Mo3NbTa2 in P4/mmm / PET-OMat-S (machine-learned potential) (remark: without LO-TO splitting) / highest-frequency Γ mode without LO–TO splitting 243 1/cm
WZrMn2O8 in Cmmm, (010)-oriented surface, 7.0 Å slab / HSE06 hybrid DFT (remark: not the ground state) / average nearest-neighbor distance ⟨dNN⟩ 1.916 Å / separation of the film's two opposite outermost atomic planes 6.106 Å / closest atom–atom distance 1.801 Å
Sn2Au3Pd2 in C2/m, (010)-oriented surface, 7.0 Å slab / v2-sregTM / E_vac − EF 4.51 eV
ZnHgSeTe in P-4m2, Au_Zn center (next to 4 Se), 1 in every 8 substituted / DFT (PBEsol) (remark: doubtful) / net μ_spin per cell 0.276 μ_B / maximum spin magnetic moment on a single atom 0.053 μ_B
AlZnZr2 in Amm2, (010)-oriented surface, 6.7 Å slab / DFT (PBEsol) / E_vac − EF 3.52 eV
MoWTa2 in P4/mmm, (110)-oriented surface, 4.5 Å slab / BEEF-vdW / theoretical bandgap 0.00 eV
Zr3YC2S2 in P3m1, (11-20)-oriented surface, 5.2 Å slab / r2SCAN meta-GGA / E_vac − EF 3.07 eV
AgScTe2O8 in Cmmm, (010)-oriented surface, 10.7 Å slab / HSE06 hybrid DFT / theoretical minimum direct band gap 1.117 eV
GaLaOSe2 in Pca21, V_O^{×} center, 40-site supercell, all Δμ = 0 relative to the elemental phases / SevenNet-l3i5 (machine-learned potential) / formation energy E_f 4.35 eV
BiIrSe in P21/c, (010)-oriented surface, 9.5 Å slab / DFT (PBEsol) / DOS within ~0.2 eV of EF 0.667 states/eV per atom
Al5Ni2PtCo2, slab model of the (101) surface, film thickness ~8 Å, plane indexed on the ordered lattice, Fe replacing the outermost Al atoms / DFT (PBEsol) / E_vac − EF 4.34 eV
PbMgSe2 in C2/m, (100)-oriented surface, 4.0 Å slab / DFT (PBEsol) / specific surface energy 0.37 J m-2